First-principles data

formula; system; theory; remark; initial-state O 1s core-level binding energy shift relative to the O average in the defect-free film [eV]; initial-state oxygen 1s core-electron binding energy minus that of the same atom without the defect [eV]
amorphous InGaZnO₄ with a low mass density of 5.24 g cm⁻³; "O atom (bonded to 2 In and 1 Zn; 2.82 Å from the defect) at interstitial H (charge +1; as a hydroxyl; nearest metals Zn at 2.4 Å, In at 2.6 Å, In at 2.9 Å, In at 3.1 Å and Ga at 3.2 Å)"; r2SCAN; "not checked against measurements; a learned potential made the glass; without the cell's charged background, about 0.2 eV higher per unit of positive charge; with the core hole its sign may differ"; -0.38; 0.17